Computed values

[r2SCAN] Li4Sn3Se8 (R-3m), (02-21)-oriented surface: surface energy σ = 0.33 J/m2
[r2SCAN] Er2FeCo2 (Cmce), (010) surface: surface energy σ = 1.39 J/m2